Computed values

HSE06 gives a platinum dopant on an aluminum site (PtAl) in AlN (charge +2, spin 1/2, about Cs symmetry, nucleus: Al with 4 N at 1.86 to 1.95 Å, 3.23 Å from the atom with the most spin, mean of 2 alike) an aluminum-27 nuclear quadrupole coupling eQV_zz/h of 7.08 MHz, an asymmetry parameter of the electric-field-gradient (EFG) tensor of 0.31, a Voronoi spin population of the atom of 0.007 electrons, a PAW-sphere s spin population of the atom of 0.002 electrons, an atomic p spin population ρp (PAW sphere) of 0.003 electrons and a d-orbital spin population in the atom's PAW sphere of 0.002 electrons.